At the optB88-vdW level, a neutral Li vacancy in Li2HfBr6 (space group P-31m) (27-atom cell, from the pure elements) (remark: doubtful: it includes the strain energy of another functional's geometry) shows a defect formation energy of 4.1 eV.
At the r²SCAN level, neutral rhodium on the zinc site (next to 4 Rh and 4 Zn) in orthorhombic Rh5Sr2Zn5 (space group No. 47) (24-atom cell, chemical potentials of the pure elements) shows a defect formation energy of 0.5 eV.
At the GGA-PBEsol level, a neutral Ga vacancy in MgV2Ga4 (space group I4/mmm) (28-atom cell, from the pure elements) shows a defect formation energy of 1.5 eV.
According to GGA-PBEsol, a neutral Mg vacancy in BaMgAg (space group P4/nmm) (24-atom cell, from the pure elements) has a defect formation energy of 1.0 eV.
At the GGA-PBEsol level, neutral platinum on the scandium site (next to 8 Pt and 6 Sc) in tetragonal GaPt4Sc5 (space group No. 123) (40-atom cell, chemical potentials of the pure elements) (remark: doubtful) shows a defect formation energy of 0.8 eV.
According to r2SCAN+SOC, a neutral titanium-site vacancy in tetragonal GeTaTi (space group No. 139) (30-atom cell, chemical potentials of the pure elements) (remark: doubtful: it includes the strain energy of another functional's geometry) has a defect formation energy of 3.5 eV.
According to r2SCAN+SOC, a neutral tin-site vacancy (8-fold site) in hexagonal Hf5Sn4 (space group No. 193) (supercell size: 36 atoms, chemical potential limit: Hf-rich) (remark: doubtful: it includes the strain energy of another functional's geometry) has a defect formation energy of -0.2 eV.
According to GGA-PBEsol, neutral yttrium on the lutetium site in monoclinic La2LuO6Y (space group No. 14) (40-atom cell, chemical potentials of the pure elements) has a defect formation energy of 0.0 eV.
According to GGA-PBEsol, a neutral Br vacancy (site 1 of 3) in Rb3Mn2Br7 (space group I4/mmm) (24-atom cell, from the pure elements) (remark: not the ground state) has a defect formation energy of 2.7 eV.
At the GGA-PBEsol level, a neutral Cd interstitial in ilmenite CdSnO3 (space group R-3) (40-atom cell, from the pure elements) (remark: doubtful: the cell, or its vacuum, may be too small for this result) shows a defect formation energy of 2.5 eV.
According to PET-OMat-S (machine-learned potential), a neutral iron-site vacancy in tetragonal Al2Co3Fe (space group No. 123) (24-atom cell, chemical potentials of the pure elements) has a defect formation energy of 2.3 eV.
At the PET-OMAD-S (machine-learned potential) level, a neutral aluminum-site vacancy in tetragonal ordered In0.25Ga0.5Al0.25Sb (space group No. 111) (32-atom cell, chemical potentials of the pure elements) shows a defect formation energy of 1.9 eV.
At the PET-MAD-S 1.6 (machine-learned potential) level, a neutral Pt vacancy (site 1 of 3) in Sn2Pt3S3Se7 (space group P3m1) (45-atom cell, from the pure elements) (remark: doubtful: it includes the strain energy of another functional's geometry) shows a defect formation energy of 4.3 eV.
According to GGA-PBEsol, a neutral cadmium interstitial in tetragonal ordered Cd0.125Hg0.125Zn0.75Se (space group No. 111) (32-atom cell, chemical potentials of the pure elements) has a defect formation energy of 2.0 eV.
At the SevenNet-0 (machine-learned potential) level, neutral nitrogen on the phosphorus site (site 2 of 2) in trigonal AsB6N3P2 (space group No. 156) (48-atom cell, chemical potentials of the pure elements) shows a defect formation energy of -1.3 eV.
According to r²SCAN, neutral vanadium on the niobium site in monoclinic NbO5V (space group No. 5) (28-atom cell, chemical potentials of the pure elements) (remark: doubtful: it includes the strain energy of another functional's geometry) has a defect formation energy of 2.4 eV.
At the HSE level, a neutral oxygen interstitial defect in monoclinic Ca2MnSe4Sn (space group No. 10) (32-atom cell, chemical potentials of the pure elements) shows a defect formation energy of -0.7 eV.
At the GGA-PBEsol level, a neutral phosphorus-site vacancy (site 2 of 6) in trigonal AlGaIn4P6 (space group No. 156) (48-atom cell, chemical potentials of the pure elements) (remark: doubtful) shows a defect formation energy of 2.3 eV.
According to r2SCAN-L, a neutral F vacancy in AgTeF6 (space group Fm-3m) (32-atom cell, from the pure elements) (remark: doubtful: it includes the strain energy of another functional's geometry) has a defect formation energy of 1.8 eV.
According to r²SCAN, a neutral antimony-site vacancy in rhombohedral Al7P4Sb3 (space group No. 146) (42-atom cell, chemical potentials of the pure elements) has a defect formation energy of 3.8 eV.
At the r²SCAN level, a neutral strontium-site vacancy in trigonal BaS3Sr2 (space group No. 164) (24-atom cell, chemical potentials of the pure elements) shows a defect formation energy of 8.3 eV.
At the PET-MAD-S 1.6 (machine-learned potential) level, a neutral He interstitial in Y2RhAl8 (space group P4/mmm) (33-atom cell, from the pure elements) shows a defect formation energy of 1.4 eV.
At the SevenNet-l3i5 (machine-learned potential) level, a neutral magnesium-site vacancy (next to 3 Ag, 1 Mg and 12 Zn) in trigonal AgMg3Zn8 (space group No. 156) (36-atom cell, chemical potentials of the pure elements) shows a defect formation energy of 1.0 eV.
According to r²SCAN, a neutral Pt vacancy in Mg3Pt2PdGa3 (space group P31m) (27-atom cell, from the pure elements) has a defect formation energy of 2.2 eV.